We ran DD-RSH-CAM on a sulfur-on-germanium antisite defect (S$_\text{Ge}$) in low-temperature GeS$_2$ in Fdd2, orthorhombic (16b site (0.12, 0.11, 0.27)) and found that its E(+2/0) - E$_{VBM}$ is 1.79 eV, its E$_{CBM}$ - E(+2/0) is 2.59 eV, its acceptor ionization energy (0/−1) is 2.84 eV, its E$_{CBM}$ - E(0/−1) is 1.54 eV, its E(−1/−2) - E$_{VBM}$ is 3.04 eV and its E$_{CBM}$ - E(−1/−2) is 1.34 eV.

We ran r2SCAN with HSE06 band edges on a lithium dopant on a mercury site (Li$_\text{Hg}$) in wurtz-stannite HgCu$_2$SiS$_4$ and found that its acceptor ionization energy (0/−1) is 0.07 eV and its E$_{CBM}$ - E(0/−1) is 1.57 eV.

When N vacancy in orthorhombic ZnGeN2 in Pna21 (site 4a at 0.1 0.14 0.39) is calculated with DD-RSH-CAM (remark: further charges may be stable), the E(+3/+1) - E$_{VBM}$ is 0.70 eV, the E$_{CBM}$ - E(+3/+1) is 3.05 eV, the E(+1/0) - E$_{VBM}$ is 3.15 eV, the donor ionization energy (+1/0) is 0.61 eV, the acceptor ionization energy (0/−1) is 3.57 eV and the E$_{CBM}$ - E(0/−1) is 0.19 eV.

We ran HSE06 on P on Ga's site in Sr3Ga2P4 in C2/c and found that its E(+2/0) - E$_{VBM}$ is 0.60 eV, its E$_{CBM}$ - E(+2/0) is 1.17 eV, its E(0/−2) - E$_{VBM}$ is 1.44 eV and its E$_{CBM}$ - E(0/−2) is 0.34 eV.

When Te vacancy in In2Te5(I) in Cc (site 4a at 0.49 0.27 0.74) is calculated with r2SCAN+rVV10 with HSE06 band edges (remark: further charges may be stable), the acceptor ionization energy (0/−1) is 0.96 eV and the E$_{CBM}$ - E(0/−1) is 0.36 eV.

When a potassium dopant on a barium site (K$_\text{Ba}$) in BaSb$_2$B$_2$O$_7$ in R32, rhombohedral is calculated with r2SCAN with HSE06 band edges (remark: further charges may be stable), the acceptor ionization energy (0/−1) is 0.52 eV and the E$_{CBM}$ - E(0/−1) is 3.07 eV.

When the Si vacancy in pabstite (BaSnSi3O9) is calculated with r2SCAN with HSE06 band edges, the E(−1/−2) - E$_{VBM}$ is 3.09 eV, the E$_{CBM}$ - E(−1/−2) is 2.71 eV, the E(−2/−3) - E$_{VBM}$ is 4.47 eV, the E$_{CBM}$ - E(−2/−3) is 1.33 eV, the E(−3/−4) - E$_{VBM}$ is 4.88 eV and the E$_{CBM}$ - E(−3/−4) is 0.92 eV.

We ran r2SCAN with HSE06 band edges on Ca vacancy in CaF2 in Pnma and found that its E(−1/−2) - E$_{VBM}$ is 3.10 eV and its E$_{CBM}$ - E(−1/−2) is 6.92 eV.

When a praseodymium dopant on a cadmium site (Pr$_\text{Cd}$) in ZnCdS$_2$ in Pmc2$_1$, orthorhombic is calculated with HSE06 (remark: 4f levels left out), the E(+1/0) - E$_{VBM}$ is 2.58 eV and the donor ionization energy (+1/0) is 0.03 eV.

When a native calcium interstitial (Ca$_\text{i}$) in Y$_2$CaS$_4$ in Pnma, orthorhombic is calculated with HSE06 (remark: further charges may be stable), the E(+2/+1) - E$_{VBM}$ is 2.34 eV, the E$_{CBM}$ - E(+2/+1) is 0.13 eV, the E(+1/0) - E$_{VBM}$ is 2.43 eV and the donor ionization energy (+1/0) is 0.03 eV.

We ran r2SCAN+rVV10 with HSE06 band edges on interstitial H in ScSiTe3 in P-31m and found that its E(+1/−1) - E$_{VBM}$ is 0.68 eV and its E$_{CBM}$ - E(+1/−1) is 0.56 eV.

We ran HSE06 on hydrogen at an interstitial site (H$_\text{i}$) in ZrIn$_3$Sc$_3$Se$_8$ in R-3m, rhombohedral and found that its acceptor ionization energy (0/−1) is 0.00 eV and its E$_{CBM}$ - E(0/−1) is 0.29 eV.

When hydrogen at an interstitial site (H$_\text{i}$) in Cd$_3$MgTe$_4$ in P-43m, cubic is calculated with HSE06, the E(+1/−1) - E$_{VBM}$ is 1.31 eV and the E$_{CBM}$ - E(+1/−1) is 0.69 eV.

When a chlorine dopant on an oxygen site (Cl$_\text{O}$) in ZrHf$_3$O$_8$ in P1, triclinic (site at 0.34 0.64 0.6, multiplicity 1, Wyckoff letter a) is calculated with r2SCAN with HSE06 band edges, the E(+1/0) - E$_{VBM}$ is 5.03 eV and the donor ionization energy (+1/0) is 0.75 eV.

We ran r2SCAN with HSE06 band edges on Mg on In's site in ZnIn2SnP4 in I-42m and found that its acceptor ionization energy (0/−1) is 0.03 eV and its E$_{CBM}$ - E(0/−1) is 1.42 eV.

When a silicon dopant on a gallium site (Si$_\text{Ga}$) in AlGaZnO$_4$ in Imma, orthorhombic is calculated with r2SCAN with HSE06 band edges, the E(+1/0) - E$_{VBM}$ is 5.05 eV and the donor ionization energy (+1/0) is 0.05 eV.

When interstitial H in Ag2Zr(SeO3)2F2 in Cmce is calculated with r2SCAN with HSE06 band edges, the E(+1/−1) - E$_{VBM}$ is 2.72 eV and the E$_{CBM}$ - E(+1/−1) is 1.03 eV.

When a fluorine dopant on a sulfur site (F$_\text{S}$) in HgCu$_2$GeSe$_2$S$_2$ in C2, monoclinic is calculated with r2SCAN with HSE06 band edges, the E(+1/0) - E$_{VBM}$ is 0.75 eV, the donor ionization energy (+1/0) is 0.01 eV, the acceptor ionization energy (0/−1) is 0.75 eV and the E$_{CBM}$ - E(0/−1) is 0.01 eV.

We ran HSE06 on a calcium vacancy (V$_\text{Ca}$) in cubic antiperovskite Ca$_3$GeO in Pm-3m, cubic and found that its acceptor ionization energy (0/−1) is 0.00 eV, its E$_{CBM}$ - E(0/−1) is 0.49 eV, its E(−1/−2) - E$_{VBM}$ is 0.01 eV and its E$_{CBM}$ - E(−1/−2) is 0.47 eV.

When a native oxygen interstitial (O$_\text{i}$) in beta-Mo$_2$HfO$_8$ is calculated with r2SCAN with HSE06 band edges, the E(+2/0) - E$_{VBM}$ is 1.79 eV, the E$_{CBM}$ - E(+2/0) is 2.59 eV, the E(0/−2) - E$_{VBM}$ is 3.24 eV and the E$_{CBM}$ - E(0/−2) is 1.14 eV.

When Se on S's site in KTaS5 in P21/c (site 4e at 0.45 0.08 0.05) is calculated with r2SCAN with HSE06 band edges (remark: further charges may be stable), the E(+1/0) - E$_{VBM}$ is 0.12 eV and the donor ionization energy (+1/0) is 2.30 eV.

When a holmium dopant on a barium site (Ho$_\text{Ba}$) in Ti$_2$BaF$_{10}$ in C2/c, monoclinic is calculated with HSE06 (remark: further charges may be stable; 4f levels left out), the E(+1/0) - E$_{VBM}$ is 5.07 eV and the donor ionization energy (+1/0) is 1.13 eV.

When a fluorine dopant on a sulfur site (F$_\text{S}$) in As$_2$Se$_2$S in C2/m, monoclinic is calculated with r2SCAN+rVV10 with HSE06 band edges, the E(+1/−1) - E$_{VBM}$ is 0.74 eV and the E$_{CBM}$ - E(+1/−1) is 0.37 eV.

When a tin–oxygen divacancy (V$_\text{Sn}$–V$_\text{O}$) in rutile SnO$_2$ is calculated with HSE06 (remark: the host may rearrange around v_O–v_Sn(+1); v_O–v_Sn can rearrange into a lower defect), the E(+1/−1) - E$_{VBM}$ is 1.65 eV and the E$_{CBM}$ - E(+1/−1) is 1.19 eV.